Simulation summary

Task: estimate the DFT-r2SCAN result for tetragonal Ba₂Rh₄InSb₃ (P-4m2, no. 115).
Answer: electrons per atom (filled shells, Ba 5p) 6.0, band centre from the Fermi level (filled shells, Ba 5p) -13.31 eV, electrons per atom (filled shells, Rh 4d) 8.6, band centre from the Fermi level (filled shells, Rh 4d) -2.29 eV, electrons per atom (filled shells, In 5s) 1.3 and band centre from the Fermi level (filled shells, In 5s) -5.76 eV

Task: estimate the r2SCAN+rVV10 result for triclinic Rb₂SnTe₂Se (P-1, no. 2).
Answer: electrons per atom (filled shells, Rb 4p) 6.0, band centre from the valence band top (filled shells, Rb 4p) -10.61 eV, electrons per atom (filled shells, Sn 5s) 1.3, band centre from the valence band top (filled shells, Sn 5s) -7.50 eV, electrons per atom (filled shells, Sn 5p) 2.2 and electrons per atom (filled shells, Te 5s) 1.8

Task: estimate the r2SCAN+rVV10 result for triclinic In₂(SO₄)₃·5H₂O (P-1, no. 2).
Answer: electrons per atom (filled shells, S 3p) 1.2, band centre from the valence band top (filled shells, S 3p) -5.84 eV, electrons per atom (filled shells, O 2p) 4.9 and band centre from the valence band top (filled shells, O 2p) -2.92 eV

Q: What does DFT-r2SCAN give for YMg5Pt2 (Immm)?
A: The electrons per atom (filled shells, Y 4d) is 2.2, the band centre from the Fermi level (filled shells, Y 4d) is -2.23 eV, the electrons per atom (filled shells, Pt 5d) is 9.4 and the band centre from the Fermi level (filled shells, Pt 5d) is -3.52 eV.